Computed values

r²SCAN + harmonic transition-state theory run on trinickel aluminide [Pm-3m], S diffusing interstitially (remark: not checked against measurements; run without spin, though r2SCAN would give the crystal moments; most of the impurity would be trapped at vacancies, so a measured diffusivity would be lower) finished: base-10 logarithm of the diffusivity D (m²/s) at 100 °C = -28.8, base-10 logarithm of the diffusivity D (m²/s) at 400 °C = -18.2, base-10 logarithm of the diffusivity D (m²/s) at 800 °C = -13.3, diffusion activation energy Q (from the slope of the Arrhenius plot at 400 °C) = 1.76 eV, common logarithm of the diffusion frequency factor D₀ in m²/s at 400 °C = -5.1
r²SCAN + harmonic transition-state theory run on IrO2 [P42/mnm], Ar migration by the interstitial mechanism, in the fastest direction, along [001] (remark: not checked against measurements; the small cell strains the saddle, raising its energy; most of the impurity would be trapped at vacancies, so a measured diffusivity would be lower) finished: base-10 logarithm of the diffusivity D (m²/s) at 100 °C = -9.9, base-10 logarithm of the diffusivity D (m²/s) at 400 °C = -8.5, base-10 logarithm of the diffusivity D (m²/s) at 800 °C = -7.8, diffusion activation energy Q (from the slope of the Arrhenius plot at 400 °C) = 0.23 eV, common logarithm of the diffusion frequency factor D₀ in m²/s at 400 °C = -6.7
RPBE + harmonic transition-state theory on rescaled r²SCAN geometries and vibrations run on rhodium silicide [Pnma], S diffusing interstitially, on the way S takes a site of Si and pushes that atom out, in the slowest direction, along [100] (remark: not checked against measurements; most of the impurity would be trapped at vacancies, so a measured diffusivity would be lower) finished: base-10 logarithm of the diffusivity D (m²/s) at 100 °C = -22.1, base-10 logarithm of the diffusivity D (m²/s) at 400 °C = -14.9, base-10 logarithm of the diffusivity D (m²/s) at 800 °C = -11.6, diffusion activation energy Q (from the slope of the Arrhenius plot at 400 °C) = 1.18 eV, common logarithm of the diffusion frequency factor D₀ in m²/s at 400 °C = -6.1
r²SCAN + harmonic transition-state theory run on one additional S atom incorporated in an amorphous TaN matrix, mean over cells, no tunneling (remark: not checked against measurements; the glass itself settled at a site, which makes this unsure; the glass itself settled at a saddle, which makes this unsure; a most stable site has a host atom moved to another place, and a lower one may have been missed; one hop may have a higher saddle; leaves out a cell with no converged saddle; for H in metallic glasses such barriers are mostly above the measured ones; a learned potential made the glass; may be off by several orders of magnitude) finished: lg(D/(m²·s⁻¹)) at 25 °C = -92.5, lg(D/(m²·s⁻¹)) at 100 °C = -75.3, lg(D/(m²·s⁻¹)) at 400 °C = -44.8